In3AlP2Sb2 (Amm2) by PET-OMat-S+D3(BJ) (machine-learned potential) → shear modulus (Hill average) 25.59 GPa, Young's modulus (Hill average) 66.27 GPa, Poisson's ratio (Hill average) 0.295, Vickers hardness (empirical estimate) 3.864 GPa
La6RhCo2 (P-31m) by PET-OMat-S (machine-learned potential) → shear modulus (Hill average) 9.51 GPa, Young's modulus (Hill average) 24.96 GPa, elastic constant C11 50.09 GPa, elastic constant C12 21.45 GPa, elastic constant C13 10.79 GPa, elastic constant C33 27.14 GPa
Si2Ge3C3 (Cm) by r2SCAN → shear modulus (Hill average) 123.1 GPa, Young's modulus (Hill average) 290.8 GPa, energy of mixing from Si5C3 and Ge5C3 in the I-42m structure 50.11 meV/atom, Poisson's ratio (Hill average) 0.181, Vickers hardness (empirical estimate) 18.58 GPa, longitudinal speed of sound in a polycrystal 8.186 km/s
Ga5P4As (I-4m2) by MACE-MPA-0 (machine-learned potential) → shear modulus (Hill average) 41.69 GPa, Young's modulus (Hill average) 106.3 GPa, elastic constant C11 140.4 GPa, elastic constant C12 38.05 GPa, elastic constant C13 58.84 GPa, elastic constant C33 117.1 GPa
GaSO3H (P-1) by PBEsol → shear modulus (Hill average) 10.97 GPa, Young's modulus (Hill average) 26.83 GPa, highest zone-centre vibration of the computed cell 2042 cm⁻¹, Poisson's ratio (Hill average) 0.224, longitudinal speed of sound in a polycrystal 3.154 km/s, transverse speed of sound in a polycrystal 1.882 km/s
CaPd4In2 (P4_2/mnm) by PET-OMAD-S (machine-learned potential) → shear modulus (Hill average) 21.37 GPa, Young's modulus (Hill average) 60.17 GPa, elastic constant C11 111.5 GPa, elastic constant C12 104.3 GPa, elastic constant C13 96.68 GPa, elastic constant C33 178.9 GPa
CdHgSSe (P3m1) by PET-OMAD-S (machine-learned potential) → shear modulus (Hill average) 14.26 GPa, Young's modulus (Hill average) 39.30 GPa, elastic constant C11 73.38 GPa, elastic constant C12 47.22 GPa, elastic constant C13 39.12 GPa, elastic constant C33 85.13 GPa
ordered Ba0.75Ca0.25Te (Cmmm) by PET-MAD-S 1.6 (machine-learned potential) → shear modulus (Hill average) 18.94 GPa, Young's modulus (Hill average) 47.71 GPa, highest zone-centre vibration of the computed cell 159.4 cm⁻¹, Poisson's ratio (Hill average) 0.260, longitudinal speed of sound in a polycrystal 3.453 km/s, transverse speed of sound in a polycrystal 1.968 km/s